Computed values

At the PBEsol level, Sr2MnMoO6 (Fm-3m) (pressurized to 2 GPa) shows a magnetic moment of 0.12 μB per atom.
At the PBE+D3(BJ) level, 1T-TiTe2 (P-3m1) shows a N(E) within ~0.2 eV of E_F of 0.474 states/eV per atom and a Fermi-surface average of v_F of 4.580 10⁵ m/s.
According to PET-OMat-S (machine-learned potential), Fe2IrPdNi4 (Pmmm) has a volume per atom of 12.2 Å^3/atom.
According to PBE, ScInGaN3 (I4mm) has a volume per atom of 11.6 Å^3/atom.